Computed values

* V$_4$W$_5$ (space group #12), (0 1 0) surface plane, 4.3 Å film: HSE06 work function 4.76 eV
* Nb$_4$V$_2$Mo$_3$ (space group #164), (10$\bar{1}$0) surface plane, 11.6 Å film: HISS (remark: doubtful: it includes the strain energy of another functional's geometry) surface energy 2.99 J/m²
* cadmium iodide (space group #164), isolated sheet, 4 layers: rVV10 electron effective mass 0.50 electron masses
* Cs$_4$HClBr$_2$ (space group #10), neutral vacant hydrogen site (Va$_{H}$), 32-atom cell: r2SCAN net spin moment of the cell 1 μB, largest spin moment on one atom 0.025 μB
* ordered W$_{0.5}$Mo$_{0.5}$STe (space group #11): HSE06+D3(BJ) density of states within about 0.4 eV of the Fermi level 0.205 states/eV per atom
* Cu$_6$InO$_8$ (space group #225), cadmium substitutional on indium (Cd$_{In}$), 1 in 4: r2SCAN lattice constant a 9.132 Å, mean distance from the doped site to its 8 nearest neighbours 2.319 Å, change in volume per atom 0.070 %
* RuRh$_2$Co$_2$Al$_5$ (space group #8), (0 1 0) surface plane, 6.2 Å film: HSE06 calculated band gap 0.00 eV
* pyrite-type SiN$_2$, selenium substitutional on nitrogen (Se$_{N}$), 1 in 16: RS-DDH calculated widest gap near the Fermi level 2.794 eV, calculated gap between filled and empty levels 1.730 eV, net spin moment of the cell 1 μB, largest spin moment on one atom 0.308 μB
* MgPb$_3$S$_3$Se (space group #8), (0 1 0) surface plane, 4.1 Å film: HISS calculated band gap 3.04 eV
* NbSn$_2$Te$_3$SSe$_2$ (space group #8): r2SCAN (remark: doubtful: it includes the strain energy of another functional's geometry) energy of mixing from NbSn2S4Se2 and NbSn2Te4Se2 in the C2/m structure -20.68 meV/atom
* MnP-type palladium monosilicide (space group #62), cobalt substitutional on palladium (Co$_{Pd}$), 1 in 16: PBEsol substitution energy 0.06 eV
* MoCoGa (space group #107), (1 1 0) surface plane, 13.7 Å film: r2SCAN mean distance to the nearest neighbour 2.473 Å, distance between the film's outermost nuclei 12.33 Å, shortest distance between two atoms 2.436 Å
* Ni2ZnAl2 (space group P-3m1): PET-OMat-S (machine-learned potential) elastic constant C44 65.42 GPa, Poisson's ratio (Hill average) 0.296, longitudinal speed of sound in a polycrystal 6.009 km/s, transverse speed of sound in a polycrystal 3.232 km/s, elastic Debye temperature 447.0 K
* AgCuAl3 (space group I4mm), (110) surface, 7.9 Å film: SevenNet-0 (machine-learned potential) surface energy 0.70 J/m²
* Hf4Se5Te3 (space group Pm), sheet, 2 layers: rVV10 work function 5.03 eV
* HfSbSe$_4$ (space group #12), neutral vacant hafnium site (Va$_{Hf}$), 36-atom cell: r2SCAN+D3(BJ) mean outward shift of the defect site's first shell of neighbours 0.052 Å, largest shift of a host atom 0.138 Å